r2SCAN predicts that F at the Ir(111)/TiN(001) coincidence interface (Γ = 1/1.02 atoms/nm², 16:11 interface supercell, twisted by 4.3°, TiN lattice strained 3.6% and 0.3%) (remark: not checked against measurements; an idealized interface, with no sites tried inside the TiN) has a free-surface segregation energy of a substitutional solute in bulk iridium, segregated to the TiN fracture surface (negative if bound) of -6.28 eV. r2SCAN predicts that P at the coincidence interface of Ir(111) with Si-terminated 3C-SiC(111) (one solute atom per 0.77 nm², matched at 4:3 surface cells, rotated by 30°, SiC strained by 1.9% and 1.9%) (remark: not checked against measurements; an idealized interface, with no sites tried inside the SiC; the conductor would break within itself first; includes a transfer of charge that parted faces wouldn't have) has a free-surface segregation energy of a substitutional solute in bulk iridium, segregated to the SiC fracture surface (negative if bound) of -3.19 eV.